DFT results

zinc-blende indium phosphide (F4̄3m, cubic), point defect V_P, charge +2, spin 1/2, about C3v symmetry, nucleus: P with 4 In at 2.51 to 2.59 Å, 2.51 Å from the atom with the most spin, mean of 3 alike; HSE06 (remark: this charge is never the stable one; the isotropic part lacks core polarization); smallest-magnitude principal value of the ³¹P hyperfine tensor: -0.50 MHz; ³¹P hyperfine parameter A_yy (principal value of intermediate magnitude): 0.60 MHz; ³¹P A-tensor principal component of greatest magnitude: 19.1 MHz